DFT results

Within r²SCAN+rVV10//rev-vdW-DF2, the reaction Mo(N(CH3)2)4(g) + 7/4 CH3OH(g) → Mo(s) + HN(CH3)2(g) + 7/4 CO(g) + 3/2 N2(g) + 6 CH4(g) (remark: this method missed its lab check, putting depositions too far uphill) is found to have an electronic contribution to the reaction energy of -2.01 eV, a reaction free energy ΔG(T = 200 °C, pi = 1 bar for each gas) of -7.59 eV, a reaction free energy ΔG(T = 300 °C, pi = 1 bar for each gas) of -8.63 eV and a reaction free energy ΔG(T = 400 °C, pi = 1 bar for each gas) of -9.65 eV.